Calculated properties

At the transition-state theory on optB88-vdW//r2SCAN+rVV10 (no better than guessing on published processes) level, the initial uptake of MoO2Cl2 after the inhibitor butanethiol (100 Pa; a layer with a one-molecule gap in each cell wherever it stays) on Si(110), with one H on each top Si atom versus amorphous HfO2 with 6.7 OH per nm² (gas-phase precursor at a pressure of 10 Pa) (remark: r2SCAN+rVV10 missed its lab check on sticking probabilities; first steps on ideal surfaces, not a film's selectivity; one patch of a glass that a learned potential made; the limits are for a further step that takes 1 s or no time; this approach missed its lab check on selectivity; uptake on H-terminated Si(110) is rough) shows a lower limit of log10 of the uptake rate on H-terminated Si(110) over that on HfO2 (250 °C) of -10.5 and a upper limit of log10 of the uptake rate on H-terminated Si(110) over that on HfO2 (250 °C) of -8.9.